At the HSE06 on r2SCAN geometries level, an O atom (neighbours Ga at 1.90 Å (which has 4 O), Ga at 1.96 Å (3 O), Ga at 1.99 Å (4 O); 2.03 Å from the defect) at an O vacancy (charge 0; the missing O was bonded to 2 Ga and 1 Zn; nearest metals Ga at 1.7 Å, Ga at 1.8 Å, Zn at 1.9 Å, Zn at 2.9 Å and Zn at 3.6 Å) in low-density a-InGaZnO$_{4}$ (ρ = 5.24 g/cm³) (remark: such values missed their lab check; a learned potential made the glass; the sign means little, as η is near 1) shows a C_Q(¹⁷O) of -6.19 MHz and a quadrupolar asymmetry parameter η$_{Q}$ of 0.89.